Simulation summary

When an ultrathin sheet of TaReS4 is calculated with PW91, the valence band maximum below the vacuum level is 5.62 eV.

When an ultrathin sheet of CrAlBr6 is calculated with LDA, the valence band maximum below the vacuum level is 6.63 eV.

When an ultrathin sheet of Cd2ZnCl6 is calculated with LDA, the valence band maximum below the vacuum level is 7.91 eV.

When an ultrathin sheet of InGaSSe is calculated with PBE+D4, the valence band maximum below the vacuum level is 5.77 eV.

We ran vdW-DF-cx on an ultrathin sheet of WMoS4 (uniaxial strain εyy = -1%, y in-plane and ⊥ shortest lattice vector) and found that its valence band maximum below the vacuum level is 5.95 eV.

When an ultrathin sheet of WTe2 (uniaxial strain εyy = +1.6%, y in-plane and ⊥ shortest lattice vector) is calculated with PBE, the valence band maximum below the vacuum level is 4.73 eV.

We ran PBEsol on an ultrathin sheet of PbFI (+1.5% in-plane biaxial strain) and found that its valence band maximum below the vacuum level is 6.57 eV.

We ran PBE on an ultrathin sheet of MnBr2 (with the lattice vectors of MnCl2) and found that its valence band maximum below the vacuum level is 5.75 eV.

When an ultrathin sheet of ZnGeBr6 is calculated with PBEsol, the valence band maximum below the vacuum level is 6.88 eV.

We ran PBE on an ultrathin sheet of SnGeSSe (remark: doubtful) and found that its valence band maximum below the vacuum level is 5.20 eV.

We ran SCAN on an ultrathin sheet of Sn2SSe and found that its valence band maximum below the vacuum level is 4.36 eV.

We ran PBEsol on a sheet of MoSe2 (+2.4% uniaxial strain in its plane, at right angles to a shortest lattice vector, other dimensions held) and found that its valence band maximum below the vacuum level is 5.42 eV.

We ran PBE on an ultrathin sheet of LiCuBr2 (ΔL/L0 = +1% along the in-plane direction orthogonal to a shortest lattice vector, other dimensions clamped) (remark: doubtful: the reference from which the result counts may be unsound) and found that its valence band maximum below the vacuum level is 5.46 eV.

We ran PBE on an ultrathin sheet of As2Te3 (uniaxially strained by -1.5% along a shortest lattice vector) and found that its valence band maximum below the vacuum level is 4.53 eV.

We ran PBE+SOC on an ultrathin sheet of TiSSe (with the lattice vectors of SnSSe) (remark: doubtful) and found that its valence band maximum below the vacuum level is 5.58 eV.

When a sheet of MoO2Br2 (+0.5% biaxial strain in its plane) is calculated with optB88-vdW, the valence band maximum below the vacuum level is 6.74 eV.